Calculated properties

| compound | space group | system | theory | remark | energy relative to the R-3c structure [meV/atom] |
|---|---|---|---|---|---|
| CuNbO₃ | R3c, No. 161 | - | DFT-PBE | - | -5.28 |
| sodium bismuthate(V) | C2/m, No. 12 | - | LAK | doubtful: it includes the strain energy of another functional's geometry | -8.93 |
| InF3 | P321 | - | DFT-PBEsol | - | 14.63 |
| ilmenite-type LN | R3̄, No. 148 | - | DFT-PBEsol | doubtful: it includes the strain energy of another functional's geometry | -12.92 |
| AgLaO₃ | R3̄c, No. 167 | started as R3c | DFT-r2SCAN | - | 0.00 |
| LaGaO3 | Pm-3m | - | DFT-r2SCAN | doubtful: it includes the strain energy of another functional's geometry | 41.93 |
| scandia | R3̄, No. 148 | - | DFT-PBE | doubtful: it includes the strain energy of another functional's geometry | 46.44 |
| A-type yttria | P3̄m1, No. 164 | - | RPBE | doubtful: it includes the strain energy of another functional's geometry | 37.37 |
| cubic LAO | - | - | DFT-r2SCAN | doubtful: it includes the strain energy of another functional's geometry | 1.25 |
| lanthanum orthoferrite | R3̄c, No. 167 | started as R3c | PBE+rVV10L | doubtful: it includes the strain energy of another functional's geometry | -0.16 |
| O₃TiY | Pm3̄m, No. 221 | - | vdW-DF2 | doubtful: it includes the strain energy of another functional's geometry | 205.3 |
| monoclinic gallium(III) oxide | - | - | GFN1-xTB (tight binding) | - | -115.7 |
| perovskite MoNaO₃ | - | - | DFT-r2SCAN | doubtful: it includes the strain energy of another functional's geometry | 7.73 |
| KBe2BO3F2 | R32 | started as C2 | DFT-PBEsol | - | 0.00 |
| aluminum oxide | R3̄, No. 148 | - | rigid-ion Morse (force field) | - | 111.0 |
| lithium bismuthate | R3̄, No. 148 | - | DFT-PBE | - | -6.32 |
| In2O3 | R-3 | - | SevenNet-l3i5+D3(BJ) (machine-learned potential) | - | 72.42 |
| yttrium orthoaluminate | R3̄c, No. 167 | started as R3c | DFT-PBE | - | 0.00 |